Within HISS, a Si vacancy near the SiO2/4H-SiC(1-100) interface (d = 1.1 Å into 4H-SiC (interface 2), bonds to 3 C + 1 O) (remark: one site in one model; the defect moves or rebonds away from this site; the same calculation in HSE06 missed its lab check) is found to have an effective correlation energy U_eff at charge state +1 of 0.54 eV.

H interstitial near the m-ZrO2(001)/a-SiO2 interface (amorphous SiO2 layer, 0.7 Å away from interface 1, bonded to 1 oxygen when the charge is +1 and to 1 silicon when it is -1) was studied in HSE (remark: one site in one model; its depth differs with its charge; this method missed its lab check), where its effective correlation energy U_eff at charge state 0 equals -4.21 eV.

Within TASK, Zn_Si near the interface of an a-SiO2 layer on a-InGaZnO4 (model #2) (1.6 Å from interface 2 in a-SiO2, coordinated by 4 O) (remark: one site in one model; includes a wider rearrangement of the stack; involves a charge at which the stack's own anions bond to each other; not converged with the cell's size; the same calculation in HSE06 missed its lab check) is found to have an effective correlation energy U_eff at charge state +1 of 0.90 eV and an effective correlation energy U_eff at charge state 0 of 0.43 eV.

interstitial hydrogen near the interface of SiO2 with Si0.5Ge0.5(001) pseudomorphically strained to Si (d = 4.0 Å from interface 2 into Si0.5Ge0.5, q = +1: 2 Si neighbours, q = -1: 1 Si neighbours) was studied in HISS (remark: one site in one model; its depth differs with its charge; the same calculation in HSE06 missed its lab check), where its effective correlation energy U_eff at charge state 0 equals -0.40 eV.